When the initial uptake of tetrakis(tert-butoxo)hafnium after the inhibitor bis(dimethylamino)dimethylsilane (100 Pa; a full layer wherever it stays) on clean Cu(111) compared with amorphous HfO₂ with an OH density of 6.7 nm⁻² (precursor supplied at 10 Pa) is calculated with transition-state theory on rev-vdW-DF2//r²SCAN+rVV10 (no better than guessing on published processes) (remark: this method missed its lab check on sticking probabilities; first steps on ideal surfaces, not a film's selectivity; one patch of a glass that a learned potential made; this approach missed its lab check on selectivity; uptake on HfO2 is rough), the log10 of the uptake rate on Cu(111) over that on HfO2 (150 °C) is 12.9.